Simulation summary

Q: What does r2SCAN+rVV10 give for the etch step (*O)2Si(OH)2 + H2O(g) + H2O(g) → (*O)Si(OH)3 + *OH + H2O(g) (H2O breaking the Si-O back bond, with a second H2O as the proton's relay; once the site has reacted with 1 H2O) on α-cristobalite SiO2(101) with 4.9 NH2 per nm² (1.63 nm² supercell) (remark: the surface is metastable, as it has a lower form)?
A: The Si-O distance at the transition state (a bond that the reaction forms) is 1.72 Å, the O-H distance at the transition state (a bond that the reaction forms, shorter of two) is 1.02 Å, the O-H distance at the transition state (a bond that the reaction forms, longer of two) is 1.35 Å, the O-H distance at the transition state (a bond that the reaction breaks, shorter of two) is 1.13 Å, the O-H distance at the transition state (a bond that the reaction breaks, longer of two) is 1.53 Å and the Si-O distance at the transition state (a bond that the reaction breaks) is 1.88 Å.

Q: What does r2SCAN+rVV10 give for the etch step (*GeH)(*Si)2Si(OH) + H2O(g) + H2O(g) → (*Si)2Si(OH)2 + *GeH2 + H2O(g) (H2O breaking the Si-Ge dimer bond, with a second H2O as the proton's relay) on (100)-oriented Si0.5Ge0.5 with every surface dimer passivated as Si–OH and Ge–H, on alternate sides of the dimer row (Si site with initial bond lengths Si–O 1.66 Å, Si–Si 2.35 and 2.36 Å, Si–Ge 2.47 Å, cleavage of the 2.47 Å bond, 1.22 nm² surface cell) (remark: one random arrangement of the alloy)?
A: The Si-O distance at the transition state (a bond that the reaction forms) is 1.78 Å, the O-H distance at the transition state (a bond that the reaction forms) is 1.33 Å, the Ge-H distance at the transition state (a bond that the reaction forms) is 2.53 Å, the O-H distance at the transition state (a bond that the reaction breaks, shorter of two) is 0.98 Å, the O-H distance at the transition state (a bond that the reaction breaks, longer of two) is 1.12 Å and the Si-Ge distance at the transition state (a bond that the reaction breaks) is 3.59 Å.